{"formula": "a regular Hf-O bond near the interface of HfO2 on Ge(001)", "case": "1.8 Å into the amorphous HfO2 from interface 1, the upper (001) face of Ge against HfO2, total charge 0, reaction: among the atoms of Hf-O + H2O, a step that breaks Ge-Ge, O-Hf, O-Hf, Hf-O and O-H and forms Ge-O, Hf-O, Hf-O and O-H", "xc": "r²SCAN", "remark": "one path at one site in one model; a more direct path may be much lower; an end point may not be fully relaxed; the path dips below its start; r2SCAN's zero-point terms may not suit the hybrids; only H's modes are counted, with one too many at the saddle; not checked against measurements", "zero-point vibrational energy (ZPVE) correction to the forward barrier height, with H [eV]": -0.105, "zero-point energy correction to the forward activation energy, with deuterium [eV]": -0.074, "zero-point energy correction to the reverse barrier for hydrogen [eV]": -0.071, "ZPE correction to the reverse activation energy (D) [eV]": -0.050, "ZPE(final state) − ZPE(initial state), H isotope [eV]": -0.034, "ZPE(final state) − ZPE(initial state), D isotope [eV]": -0.024}
{"formula": "a C dangling bond (backed by three Si) near the interface of SiO2 on the polar faces of 4H-SiC", "case": "0.8 Å into the 4H-SiC from interface 2, the C face, (000-1), of 4H-SiC against SiO2, total charge +1, reaction: among the atoms of C-H + H on an anion, a step that breaks O-H and forms C-H", "xc": "r²SCAN", "remark": "one path at one site in one model; a more direct path may be much lower; the reactants have a lower arrangement; only H's modes are counted; the same calculation in HSE06 missed its lab check", "zero-point vibrational energy (ZPVE) correction to the forward barrier height, with H [eV]": -0.155, "zero-point energy correction to the forward activation energy, with deuterium [eV]": -0.110, "zero-point energy correction to the reverse barrier for hydrogen [eV]": -0.120, "ZPE correction to the reverse activation energy (D) [eV]": -0.085, "ZPE(final state) − ZPE(initial state), H isotope [eV]": -0.035, "ZPE(final state) − ZPE(initial state), D isotope [eV]": -0.025}
{"formula": "regular Si-O bonding site near the all-amorphous interface of La2O3 on SiO2", "case": "2.7 Å into the amorphous SiO2 from interface 1, total charge 0, reaction: Si-O + HCl → Si-Cl + H-O", "xc": "r²SCAN", "remark": "one path at one site in one model; only H's modes are counted; not checked against measurements", "zero-point vibrational energy (ZPVE) correction to the forward barrier height, with H [eV]": -0.030, "zero-point energy correction to the forward activation energy, with deuterium [eV]": -0.021, "zero-point energy correction to the reverse barrier for hydrogen [eV]": -0.126, "ZPE correction to the reverse activation energy (D) [eV]": -0.089, "ZPE(final state) − ZPE(initial state), H isotope [eV]": 0.096, "ZPE(final state) − ZPE(initial state), D isotope [eV]": 0.068}
{"formula": "Si dangling-bond defect with one Si-O and two Si-Si back bonds near the interface between the HfO2/SiO2 gate dielectric and Si(001) (model 2)", "case": "0.5 Å into the Si from interface 1, the upper (001) face of Si against SiO2, total charge 0, reaction: Si• + NH3 → Si-NH2 + H", "xc": "r²SCAN", "remark": "one path at one site in one model; the bonds that change differ from those named; the released atom ends up bonded, not free; only H's modes are counted; not checked against measurements", "zero-point vibrational energy (ZPVE) correction to the forward barrier height, with H [eV]": -0.220, "zero-point energy correction to the forward activation energy, with deuterium [eV]": -0.155, "zero-point energy correction to the reverse barrier for hydrogen [eV]": -0.094, "ZPE correction to the reverse activation energy (D) [eV]": -0.067, "ZPE(final state) − ZPE(initial state), H isotope [eV]": -0.125, "ZPE(final state) − ZPE(initial state), D isotope [eV]": -0.089}
{"formula": "Co(CO)2(NO)* dissociation into Co(CO)2* and NO* on the Co/Si-terminated CoSi2(110) surface", "xc": "rev-vdW-DF2", "E_ZPE(TS) − E_ZPE(IS) [eV]": 0.01}
{"formula": "oxygen vacancy near the interface between a HfO2/SiO2 stack and Si0.5Ge0.5(001) strained to the silicon lattice", "case": "0.3 Å into the Si0.5Ge0.5 from interface 1, the upper (001) face of Si0.5Ge0.5 against SiO2, total charge +1, reaction: Si-H-Si → Si-Si + H on a nearby anion", "xc": "r²SCAN", "remark": "one path at one site in one model; the products have a lower arrangement; only H's modes are counted; not checked against measurements", "zero-point vibrational energy (ZPVE) correction to the forward barrier height, with H [eV]": -0.041, "zero-point energy correction to the forward activation energy, with deuterium [eV]": -0.029, "zero-point energy correction to the reverse barrier for hydrogen [eV]": -0.166, "ZPE correction to the reverse activation energy (D) [eV]": -0.117, "ZPE(final state) − ZPE(initial state), H isotope [eV]": 0.125, "ZPE(final state) − ZPE(initial state), D isotope [eV]": 0.088}
{"formula": "Si₂Ge≡Ge• centre near the SiO2/relaxed Si0.25Ge0.75(001) interface", "case": "0.9 Å into the Si0.25Ge0.75 from interface 1, total charge 0, reaction: Ge• + HF → Ge-F + H", "xc": "r²SCAN", "remark": "one path at one site in one model; the released atom ends up bonded, not free; an end point may not be fully relaxed; the products have a lower arrangement; only H's modes are counted; not checked against measurements", "zero-point vibrational energy (ZPVE) correction to the forward barrier height, with H [eV]": -0.207, "zero-point energy correction to the forward activation energy, with deuterium [eV]": -0.146, "zero-point energy correction to the reverse barrier for hydrogen [eV]": -0.105, "ZPE correction to the reverse activation energy (D) [eV]": -0.074, "ZPE(final state) − ZPE(initial state), H isotope [eV]": -0.102, "ZPE(final state) − ZPE(initial state), D isotope [eV]": -0.072}
{"formula": "missing oxygen atom near the interface of o-HfO2(100) on a-SiO2", "case": "0.7 Å into the orthorhombic HfO2 from interface 1, total charge +2, reaction: H in the O vacancy + H on a nearby anion → the vacancy + H2", "xc": "r²SCAN", "remark": "one path at one site in one model; only H's modes are counted; not checked against measurements", "zero-point vibrational energy (ZPVE) correction to the forward barrier height, with H [eV]": -0.118, "zero-point energy correction to the forward activation energy, with deuterium [eV]": -0.083, "zero-point energy correction to the reverse barrier for hydrogen [eV]": -0.065, "ZPE correction to the reverse activation energy (D) [eV]": -0.046, "ZPE(final state) − ZPE(initial state), H isotope [eV]": -0.053, "ZPE(final state) − ZPE(initial state), D isotope [eV]": -0.037}
{"formula": "C3≡Si• dangling bond near the Al2O3/4H-SiC(0001) interface", "case": "0.8 Å into the 4H-SiC from interface 1, the Si face, (0001), of 4H-SiC against Al2O3, total charge 0, reaction: Si-H → H in one of that atom's back bonds", "xc": "r²SCAN", "remark": "one path at one site in one model; only H's modes are counted; the same calculation in HSE06 missed its lab check", "zero-point vibrational energy (ZPVE) correction to the forward barrier height, with H [eV]": -0.058, "zero-point energy correction to the forward activation energy, with deuterium [eV]": -0.041, "zero-point energy correction to the reverse barrier for hydrogen [eV]": -0.086, "ZPE correction to the reverse activation energy (D) [eV]": -0.061, "ZPE(final state) − ZPE(initial state), H isotope [eV]": 0.028, "ZPE(final state) − ZPE(initial state), D isotope [eV]": 0.020}
{"formula": "V_O near the Al2O3/Al0.25Ga0.75N(0001) interface", "case": "4.8 Å into the amorphous Al2O3 from interface 1, the Ga face, (0001), of Al0.25Ga0.75N against Al2O3, total charge +2, reaction: H in the O vacancy + H on a nearby anion → the vacancy + H2", "xc": "r²SCAN", "remark": "one path at one site in one model; only H's modes are counted, with one too many at the saddle; not checked against measurements", "zero-point vibrational energy (ZPVE) correction to the forward barrier height, with H [eV]": -0.139, "zero-point energy correction to the forward activation energy, with deuterium [eV]": -0.098, "zero-point energy correction to the reverse barrier for hydrogen [eV]": -0.032, "ZPE correction to the reverse activation energy (D) [eV]": -0.023, "ZPE(final state) − ZPE(initial state), H isotope [eV]": -0.107, "ZPE(final state) − ZPE(initial state), D isotope [eV]": -0.076}
{"formula": "intact Si–O bond close to the SiO2/GaN(1-100) interface", "case": "1.3 Å into the amorphous SiO2 from interface 1, total charge 0, reaction: Si-O + H2O → Si-OH + H-O", "xc": "r²SCAN", "remark": "one path at one site in one model; the bonds that change differ from those named; may include a change elsewhere in the stack; only H's modes are counted, with one too many at the saddle; not checked against measurements", "zero-point vibrational energy (ZPVE) correction to the forward barrier height, with H [eV]": -0.084, "zero-point energy correction to the forward activation energy, with deuterium [eV]": -0.060, "zero-point energy correction to the reverse barrier for hydrogen [eV]": -0.060, "ZPE correction to the reverse activation energy (D) [eV]": -0.043, "ZPE(final state) − ZPE(initial state), H isotope [eV]": -0.024, "ZPE(final state) − ZPE(initial state), D isotope [eV]": -0.017}
{"formula": "ordinary O atom close to the interface between amorphous SiO2 and the underlying β-Ga2O3(-201)", "case": "1.0 Å into the β-Ga2O3 from interface 1, total charge +1, reaction: O-H → H on another O, sought towards the channel's middle", "xc": "r²SCAN", "remark": "one path at one site in one model; only H's modes are counted, with one too many at the saddle; not checked against measurements", "zero-point vibrational energy (ZPVE) correction to the forward barrier height, with H [eV]": -0.007, "zero-point energy correction to the forward activation energy, with deuterium [eV]": -0.005, "zero-point energy correction to the reverse barrier for hydrogen [eV]": -0.012, "ZPE correction to the reverse activation energy (D) [eV]": -0.008, "ZPE(final state) − ZPE(initial state), H isotope [eV]": 0.004, "ZPE(final state) − ZPE(initial state), D isotope [eV]": 0.003}
{"formula": "O vacancy in the interfacial region between Al2O3 and the As-terminated GaAs(001) substrate", "case": "5.9 Å into the amorphous Al2O3 from interface 1, the upper As-terminated (001) face of GaAs against Al2O3, total charge +1, reaction: H in the O vacancy → the vacancy + H on a nearby anion", "xc": "r²SCAN", "remark": "one path at one site in one model; may include a change elsewhere in the stack; the products have a lower arrangement; only H's modes are counted; not checked against measurements", "zero-point vibrational energy (ZPVE) correction to the forward barrier height, with H [eV]": -0.060, "zero-point energy correction to the forward activation energy, with deuterium [eV]": -0.043, "zero-point energy correction to the reverse barrier for hydrogen [eV]": -0.168, "ZPE correction to the reverse activation energy (D) [eV]": -0.119, "ZPE(final state) − ZPE(initial state), H isotope [eV]": 0.107, "ZPE(final state) − ZPE(initial state), D isotope [eV]": 0.076}
{"formula": "reaction Ni(CH2CHCH2)(Cp)* → Ni(CH2CHCH)(Cp)* + H* on Ni/Si-terminated NiSi(111) precovered with 2.6 Si per nm²", "case": "1.16 nm² cell", "xc": "rev-vdW-DF2", "E_ZPE(TS) − E_ZPE(IS) [eV]": -0.14}